Computed values

According to B3LYP-D4/C-PCM with 12 explicit outer waters, the [Sn(C3H4N2)(H2O)3]2+ cation in aqueous media (seesaw, singlet, ligand bound by 1 ring N, protonated at ring N; ligand, in any protonation state: pyrazole) has a ⟨r(Sn–N_ring)⟩ of 2.308 Å, an average Sn–O distance to the coordinated water molecules of 2.359 Å, a number of hydrogen bonds donated to outer-sphere water molecules of 7 and a number of H-bonds accepted from outer-shell waters of 2. At the B3LYP-D4/C-PCM with 12 explicit outer waters level, the [Sn(C6H5N3)(H2O)3]2+ cation in aqueous media (seesaw, singlet, ligand bound by 1 ring N, protonated at ring N; ligand, in any protonation state: benzotriazole) shows a ⟨r(Sn–N_ring)⟩ of 2.344 Å, an average Sn–O distance to the coordinated water molecules of 2.360 Å, a number of hydrogen bonds donated to outer-sphere water molecules of 7 and a number of H-bonds accepted from outer-shell waters of 2.